DFT results

Crystal	Symmetry	System	Theory	Remark	Surface formation energy [J m⁻²]
Hf4N4Ta (001)	#87	4.5 Å thick film	WC	doubtful: it includes the strain energy of another functional's geometry	2.0
Ag3Sn	P63/mmc	(0001) surface, 9.5 Å film	DFT (PBEsol)	-	0.7